Computed values

Calculations on a (001) film of Co2GaAs (about 9 Å thick (on the ordered crystal's own axes), with Ni for the outermost Co) with DFT (PBEsol) yield a work function of 4.7 eV.
Calculations on the (11-20) facet of W₂MoN₃ in P-6m2 (thickness t = 8.5 Å) with r2SCAN meta-GGA yield a work function of 4.5 eV.
With r2SCAN meta-GGA, we obtain for the (1 1 1) facet of Ni (thickness t = 10.2 Å) a work function of 4.8 eV. Experiment gives the (111) surface of Ni (Fm-3m) a work function of 5.2 eV ((111) face).
Calculations on the (100) surface of TiMoGeSi3 in C2 (8.3 Å film) with DFT (PBEsol) yield a work function of 4.4 eV.
With DFT-LDA, we obtain for a nanosheet of ZrMoSe₂Te₂ in Cm (thickness 1 layer) a work function of 5.0 eV.
With DFT (PBE), we obtain for the (1 0 0) facet of Ni₂GaBi in Pmn2₁ (thickness t = 8.1 Å) a work function of 4.3 eV.
Calculations on the (1 0 0) facet of ordered TiSi₀.₅Ge₀.₅ in C2/m (thickness t = 4.3 Å) with DFT-LDA yield a work function of 3.9 eV.
Calculations on the (0001) facet of Ti₃S₄ in P6₃/m (thickness t = 6.7 Å) with DFT (PBEsol) yield a work function of 4.7 eV.
With DFT (PBEsol), we obtain for a thin film exposing the (001) face of ZrPt (thickness ~8 Å, Ni replacing the outermost Pt atoms) a work function of 3.9 eV.
With DFT (PBEsol), we obtain for a thin film exposing the (110) face of AlCu (approximately 8 Å thick) a work function of 4.6 eV.
Calculations on the (11-20) facet of IrCu in R-3m (thickness t = 6.7 Å) with vdW-DF-cx yield a work function of 4.7 eV.
With DFT (PBE), we obtain for a thin film exposing the (100) face of WRuO₄ (~10 Å slab cut parallel to {110} of the tetragonal parent structure, with Se occupying the outermost O sites) a work function of 4.6 eV.
With DFT (PBE), we obtain for the (100) surface of Pt2GeSi in Pmn21 (7.3 Å film) a work function of 4.7 eV.
Calculations on the (0 1 0) facet of ordered Mg₀.₂₅Zn₀.₇₅O in Amm2 (thickness t = 4.0 Å) with PBEsol+D3(BJ) yield a work function of 5.6 eV.
With PW91, we obtain for the (1 0 0) facet of FeB-type TiSi in Pnma (thickness t = 12.9 Å) a work function of 2.7 eV.
With DFT (PBE), we obtain for the (1 0 0) facet of CoNiSi₂ in Pmn2₁ (thickness t = 4.7 Å) a work function of 4.8 eV.
With DFT (PBEsol), we obtain for the (110) surface of Pd in Fm-3m (11.0 Å film) a work function of 4.9 eV. As measured, it has a work function of 5.2 eV (single crystal, (110) face, photoemission).
With WC, we obtain for the (11-20) facet of Mn₂BiAs in P-6m2 (thickness t = 7.6 Å) a work function of 4.3 eV.
With vdW-DF-C09, we obtain for the (0001) surface of hcp Ir in P63/mmc (6.7 Å film) a work function of 5.4 eV. As measured, Ir (Fm-3m) has a work function of 5.27 eV (thermionic).
Calculations on a (11-20) film of Bi (about 9 Å thick, with Sn for the outermost Bi) with HSE06 hybrid DFT (remark: doubtful: this k-mesh is coarse for a metal) yield a work function of 4.2 eV.
Calculations on the (10-11) facet of SrAl₂Si₂ in P-3m1 (thickness t = 6.5 Å) with PW91 yield a work function of 3.2 eV.
Calculations on the (11-20) facet of CoAl in R-3m (thickness t = 4.1 Å) with DFT (PBE) yield a work function of 4.1 eV.
With DFT (PBEsol), we obtain for the (1 0 0) facet of CoNiB₂ in Pmn2₁ (thickness t = 8.9 Å) a work function of 5.4 eV.
Calculations on a nanosheet of NbSn₂Se₆ with PBE+rVV10L yield a work function of 5.4 eV.
With DFT (PBEsol), we obtain for the (10-10) facet of AlGa₂N₃ in P-3m1 (thickness t = 7.7 Å) a work function of 5.4 eV.
Calculations on a thin film exposing the (100) face of MoO₂ (approximately 9 Å thick) with DFT-LDA (remark: doubtful) yield a work function of 4.8 eV.
Calculations on a nanosheet of MoReS₂Te₂ in Cm (2 monolayers) with PBE+D3(BJ) (remark: doubtful) yield a work function of 3.9 eV.
Calculations on the (11-20) surface of NiZnSe2 in R-3m (5.4 Å film) with DFT (PBE) yield a work function of 4.7 eV.
Calculations on the (100) surface of Ti2SiGe3 in C2 (4.3 Å film) with r2SCAN meta-GGA yield a work function of 4.5 eV.
With DFT-LDA, we obtain for the (1 0 0) facet of HfVSi in P4/nmm (thickness t = 9.1 Å) a work function of 4.3 eV.
Calculations on a thin film exposing the (111) face of MgAg₃ (approximately 7 Å thick) with DFT-LDA (remark: doubtful) yield a work function of 4.5 eV.
Calculations on the (0 1 0) facet of LiBC₅ in Amm2 (thickness t = 3.8 Å) with DFT (PBE) yield a work function of 5.7 eV.